PBE+D3(BJ) gives a sheet of BiSbTe3 (two layers, turned 180°, Te over a deeper Te) an interlayer binding energy of the bilayer of 0.421 J m-2.

DFT-PBEsol gives Ruddlesden–Popper Ta2SrLi2O7 (space group I4/mmm, #139) an E_f of -2.9 eV per atom.

PET-OMat-S (machine-learned potential) gives PdNiGe2 (space group Pmc21) an E_f of -0.4 eV per atom.

r²SCAN+D3(BJ) gives a 2D sheet of indium selenide (InSe) a CBM depth below vacuum of 4.2 eV.

DFT (LDA) gives orthorhombic Nb-W-Re compound NbWRe (space group Cmme, #67) (2:2 superlattice) (remark: doubtful: it includes the strain energy of another functional's geometry) an E_f of 0.0 eV per atom.

DFT (r2SCAN) gives orthorhombic NbTa2CN2 (space group Amm2, #38) an atomic volume of 12 A^3/atom.

PET-OMat-S (machine-learned potential) predicts that tetragonal Co-Ni-Cu-Al compound CoNiCu2Al4 (space group P4/mmm, #123) (1:1 superlattice) has an E_f of -0.4 eV per atom.

PBE+D3(BJ) predicts that a 2D sheet of platinum selenide (PtSe2) (2L, θ = 180°, Se aligned over a deeper Se atom) has an interlayer binding energy of the bilayer of 0.514 J m-2.

HSE06@PBE gives a 2D sheet of BiSbSTe2 (parallel bilayer, Te-on-Te stacking) (remark: doubtful) a CBM depth below vacuum of 4.1 eV.

PBE+D3(BJ) predicts that a 2D sheet of ZrSeTe (bilayer, parallel stacking, Te over Se) (remark: doubtful: the smearing may have much effect on the result) has an E_vac − E_VBM of 5.3 eV.

DFT (r2SCAN) gives a 2D sheet of zirconium telluride (ZrTe2) a WF of 4.9 eV.

HSE03 gives a sheet of SnSSe (two layers, parallel, S over Se) a computed minimum vertical band gap of 1.606 eV.

DFT-PBE gives hexagonal tungsten rhenium selenide (WReSe4) (space group P-6m2, #187) (remark: doubtful: it includes the strain energy of another functional's geometry) an E_f of -0.3 eV per atom.

DFT-PBEsol gives tetragonal NbTaScLaO8 (space group I-4, #82) (1:1 superlattice) an E_f of -3.2 eV per atom.

LAK predicts that orthorhombic titanium molybdenum ruthenium carbide (TiMo2RuC2) (space group Imm2, #44) has a density of states N(E) averaged over approximately EF ± 0.4 eV of 0.497 states/eV per atom.

DFT-PBEsol gives SnTe (space group R3m) a ρ of 6.581 g/cm^3, an average nearest-neighbour interatomic distance of 3.132 Å, an a of 4.446 Å, a unit-cell parameter c of 10.89 Å and an average distance from Sn to its 6 nearest neighbors of 3.144 Å. In the lab, SnTe (β, cubic, Fm-3m) shows a density of 6.445 g/cm³.

SevenNet-0 (machine-learned potential) predicts that trigonal tantalum tin carbide (TaSnC2) (space group P3m1, #156) (4:4 superlattice) has an atomic volume of 15 A^3/atom.

DFT (LDA) predicts that a sheet of ZrS2 (two layers, turned 180°, S over S) has an E_vac − E_VBM of 6.5 eV.

PBEsol0 gives monoclinic SnGe3Se2S2 (space group Pm, #6) a computed band gap Eg of 1.9 eV.

r²SCAN+rVV10 predicts that a sheet of FeBr2 (two layers, parallel, Br over Br) has a density of states N(E) averaged over approximately EF ± 0.2 eV of 0.837 states/eV per atom, a spin polarization near the Fermi level of -100 %, a maximum spin magnetic moment on a single atom of 3.579 μ_B and an interlayer binding energy of the bilayer of 0.137 J m-2.

PET-OMat-S+D3(BJ) (machine-learned potential) gives trigonal Zn2MgCdSe2S2 (space group P3m1, #156) (2:2 superlattice) an atomic volume of 23 A^3/atom.

HSE03 predicts that cubic BaTiO3 (space group Pm-3m) has a computed band gap Eg of 2.9 eV. Experimentally, BaTiO3 (Pm-3m) has a band gap of 3.41 eV (thermal gap from high-temperature equilibrium conductivity (above 600 C), conductivity minimum vs PO2).

RPBE predicts that FePtNi2 (space group P2/m) has a computed band gap Eg of 0.0 eV.

DFT-PBEsol predicts that monoclinic GeSnO4 (space group P21/m, #11) (remark: doubtful) has a hole effective mass mh* harmonically averaged over directions of 2.148 m0.

PET-OMat-S (machine-learned potential) predicts that monoclinic Hf4CN3 (space group C2/m, #12) has an E_f of -1.6 eV per atom.

PET-OMat-S (machine-learned potential) gives AlInGa2Sb4 (space group P3m1) (1 + 1 superlattice) a K0 of 42 GPa.

DFT-PBE gives a 2D sheet of Bi2SeTe2 (bilayer, parallel stacking, Te over Se) a computed minimum vertical band gap of 0.761 eV.

PET-OMat-S (machine-learned potential) gives cubic Ca-In compound CaIn2 (space group Fd-3m, #227) an atomic volume of 28 A^3/atom.

optB88-vdW gives a 2D sheet of tungsten sulfide (WS2) (double layer, interlayer rotation 180°, S–S eclipsed across the interface) an E_vac − E_VBM of 5.7 eV.

PBE+D3(BJ) predicts that a 2D sheet of MoSeTe has an E_f of -0.3 eV per atom.

DFT (r2SCAN) gives monoclinic Ta-Nb-Re compound TaNbRe2 (space group C2/m, #12) a ρ of 16.62 g/cm^3, an average nearest-neighbour interatomic distance of 2.742 Å, an a of 5.552 Å, a b of 8.930 Å, a unit-cell parameter c of 2.773 Å and a β (conventional cell) of 110.0 degrees.

DFT-PBE predicts that rhombohedral indium aluminum gallium oxide (In2AlGaO6) (space group R3, #146) (1:1 superlattice) has a one-third of the trace of the high-frequency dielectric tensor of 4.497 and an orientationally averaged refractive index in the long-wavelength limit of 2.121.